With PBEsol on HSE06 geometries, we obtain for Si_{Ga}–V_{Ga} in zinc blende gallium phosphide (space group F-43m) (charge -1, spin 1/2, about C1 symmetry, nucleus: P with 3 Ga at 2.35 Å, with the most spin) (remark: the isotropic part lacks core polarization; in a test radical the isotropic part was over 25% off the all-electron value) an isotropic ³¹P hyperfine coupling a of 379 MHz and an axial ³¹P hyperfine coupling b (A∥ = a + 2b) of 150 MHz.